rMGGAC predicts that trigonal GeSSe (P3m1) has a calculated smallest direct gap of 0.944 eV.

HSE12 predicts that trigonal Mg2S3SeZn2 (P3m1) (at the lattice parameters of Cd2Zn2S3Se) has a calculated smallest direct gap of 3.311 eV.